First-principles data

r²SCAN run on TlAl(CO3)2 [R-3] finished: mean Bader basin volume (Tl) = 30.1 Å³, mean Bader basin volume (Al) = 3.2 Å³, mean Bader basin volume (C) = 3.1 Å³, mean Bader basin volume (O) = 13.6 Å³
r²SCAN run on Ba6Y2Al4O15 [P2/c] finished: mean Bader basin volume (Ba) = 23.5 Å³, mean Bader basin volume (Y) = 12.2 Å³, mean Bader basin volume (Al) = 3.6 Å³, mean Bader basin volume (O) = 16.4 Å³
r²SCAN with spin–orbit coupling run on ZrCrFe [Amm2] finished: spin magnetisation = 0.23 T
r²SCAN+rVV10 run on C24H24N2O2 [P-1] finished: mean Bader charge (C) = 0.17 e, mean Bader charge (H) = 0.03 e, mean Bader charge (O) = -1.14 e, mean Bader charge (N) = -1.25 e
r²SCAN run on RuOF2 [P21/c] finished: elastic constant (C11) = 100 GPa, elastic constant (C12) = 30.7 GPa, elastic constant (C13) = 49.7 GPa, elastic constant (C22) = 64.9 GPa, elastic constant (C23) = 49.2 GPa, elastic constant (C33) = 135 GPa
r²SCAN run on ordered Ba0.5Ca0.5Pt [P-6m2] finished: interband ε2 (0.5 eV) = 76, interband ε2 (0.75 eV) = 33, interband ε2 (1 eV) = 12, interband ε2 (1.25 eV) = 7.5, interband ε2 (1.5 eV) = 7.0, interband ε2 (2 eV) = 5.5
r²SCAN run on LuNi2 Laves phase finished: elastic constant (C11) = 200 GPa, elastic constant (C12) = 115 GPa, elastic constant (C44) = 72.6 GPa
r²SCAN run on Ba2AgAu3As4 [P-4m2] finished: interband ε2 (3 eV) = 11, interband ε2 (5 eV) = 7.0
r²SCAN run on NaH2Cl3 [P21/m] finished: r2SCAN gap without the coupling = 5.91 eV
r²SCAN run on RbPmMo2O8 [P-3m1] finished: electron density of states mass = 2.8 m_e, effective density of conduction states at 300 K = 1.2e+20 per cm³, distance to the next conduction band = 0.00 eV, hole mass = 4.7 m_e, hole density of states mass = 11 m_e, effective density of valence states at 300 K = 9.7e+20 per cm³
r²SCAN+rVV10 run on Tl2TeSe4 [C2/m] finished: mean Bader basin volume (Tl) = 29.7 Å³, mean Bader basin volume (Te) = 30.7 Å³, mean Bader basin volume (Se) = 28.5 Å³
r²SCAN+rVV10 run on Rb2MgCdCl6 [R-3m] finished: volume = 26.7 Å³ per atom
r²SCAN+U run on NiCo2Mn3(PO4)6 [P1] finished: elastic constant (C44) = 70.7 GPa, elastic constant (C55) = 68.0 GPa, elastic constant (C66) = 67.0 GPa, elastic constant (C14) = 4.3 GPa, elastic constant (C15) = 0.4 GPa, elastic constant (C16) = 4.2 GPa
r²SCAN run on La3Ni7Ru2 [R-3m] finished: electrons per atom (filled shells, Ru 4d) = 7.3, band centre from the Fermi level (filled shells, Ru 4d) = -2.67 eV
r²SCAN+rVV10 run on Cu2CdIn2Se5 [Cm] finished: elastic constant (C46) = -4.9 GPa
r²SCAN+rVV10 run on Rb(N2)(N3) [Pmmn] finished: electron mass (along b) = 1.9 m_e, electron mass (along a) = 9.6 m_e
r²SCAN run on NbMnRu2 [P4/mmm] finished: elastic constant (C11) = 366 GPa, elastic constant (C12) = 132 GPa, elastic constant (C13) = 178 GPa, elastic constant (C33) = 353 GPa, elastic constant (C44) = 131 GPa, elastic constant (C66) = 107 GPa
r²SCAN+rVV10 run on BaAtF [P4/nmm] finished: formation energy = -3.09 eV per atom
r²SCAN run on Hf2Se3 [C2/m] finished: unscreened plasma energy of free electrons = 4.04 eV, least unscreened plasma energy over polarisations = 3.18 eV, lowest plasmon = 19.95 eV, plasmonic quality −ε1/ε2 at 633 nm = 0.13, sunlight absorbed by an opaque piece = 54 %, daylight through a 10 nm film = 63 %
r²SCAN run on M'-yttrium orthotantalate finished: elastic constant (C44) = 64.4 GPa, elastic constant (C55) = 76.9 GPa, elastic constant (C66) = 74.1 GPa, elastic constant (C15) = 18.0 GPa, elastic constant (C25) = -9.7 GPa, elastic constant (C35) = 13.1 GPa
r²SCAN+U run on ZnVF6 [C2/m] finished: electron mass (at 17° from the normal to the ab plane) = 18 m_e, electron mass (along b) = 24 m_e
r²SCAN+rVV10 run on C14H22N8O12 [P-1] finished: energy above hull = 453 meV/atom, cohesive energy = 4.40 eV/atom, density = 1.64 g/cm³
r²SCAN+rVV10 run on FrZnAmSe3 [Cmcm] finished: states at the Fermi level per eV per atom of its element (Zn 3d) = 0.007, states at the Fermi level per eV per atom of its element (Am 6d) = 0.050, states at the Fermi level per eV per atom of its element (Am 5f) = 1.57, states at the Fermi level per eV per atom of its element (Se 4p) = 0.21
r²SCAN run on EuAgAs [P63/mmc] finished: mean Bader basin volume (Eu) = 20.5 Å³, mean Bader basin volume (Ag) = 22.3 Å³, mean Bader basin volume (As) = 28.2 Å³